Computed values

GGA-PBE gives Ag<sub>3</sub>AuIn<sub>4</sub>N<sub>4</sub>I<sub>4</sub> (C2) a mean Ag–neighbor distance (2 nearest neighbors) of 2.186 Å and a mean Au–neighbor distance (2 nearest neighbors) of 2.100 Å.

GGA-PBE predicts that CuAgO (Cmme) has a mean Ag–neighbor distance (2 nearest neighbors) of 2.146 Å.